We ran r2SCAN+rVV10 on the reaction O-H* + SiMe2(tBu)(NMe2) → O-SiMe2(tBu)* + HNMe2 (SiMe2(tBu)(NMe2) = (tert-butyl)(dimethylamino)dimethylsilane) on amorphous SiO2 with 4.1×10¹⁴ OH/cm² (1.45 nm² cell) (remark: this method missed its lab check on barriers; a lower path may exist; one patch of a glass that a learned potential made; the slab has a lower form) and found that its activation barrier (from the adsorbed state) is 0.76 eV and its transition-state energy (relative to the separated reactants) is -0.30 eV.

We ran r2SCAN+rVV10 on the reaction GaCl3(g) → GaCl2* + Cl* (dissociative adsorption; the two halves go to the two atoms of one dimer) at whichever two nearby dimer atoms give the lowest path (bare Si and bare Si) on clean Si(001)-2×1 (2.36 nm² cell) (remark: this method missed its lab check on barriers; a lower path may exist; no saddle was found) and found that its activation barrier (from the start of the path) is 0.00 eV.

When the reaction N-H* + Hf(NO3)4 → N-Hf(NO3)3* + HNO3 on non-crystalline Si3N4 with 4.3 surface NH2 and 4.3 surface NH per square nanometer (1.16 nm² cell) is calculated with rev-vdW-DF2//r2SCAN+rVV10 (remark: r2SCAN+rVV10 missed its lab check on barriers; crowded by its periodic images; its edge-sharing tetrahedra may be unusually reactive; one patch of a glass that a learned potential made; the slab has a lower form), the activation barrier (from the adsorbed state) is 1.03 eV and the transition-state energy (relative to the separated reactants) is -0.56 eV.

When the reaction SiCl3* + H* → SiCl2* + HCl(g) (elimination from an adsorbed fragment; the group's Cl leaves with the other site's H, and its Si atom bonds to that site) at neighbouring atoms of two dimers in one row (Ge-SiCl3 and Ge-H) on otherwise hydrogen-covered silicon (001)-(2×1) surface (2.36 nm² cell) is calculated with RPBE//r2SCAN+rVV10 (remark: not checked against measurements), the activation barrier is 2.49 eV and the reverse barrier (from the adsorbed products) is 1.00 eV.

We ran rev-vdW-DF2//r2SCAN+rVV10 on the reaction O-[C4H12NSi]* + Hf(NEtMe)4 → O-Hf(NEtMe)3* + [C4H12NSi]NEtMe (Hf(NEtMe)4 = tetrakis(ethylmethylamido)hafnium) at a full inhibitor layer of bis(dimethylamino)dimethylsilane (bound by SiMe2(NMe2)2 + H* → SiC4H12N* + C2H7N; 1.7 per nm²), less one molecule per cell, on amorphous HfO2 with 6.7×10¹⁴ OH/cm² (1.19 nm² cell) (remark: not checked against measurements; crowded by its periodic images; from a constrained structure, not a true saddle; one patch of a glass that a learned potential made) and found that its activation barrier (from the adsorbed state) is 1.34 eV.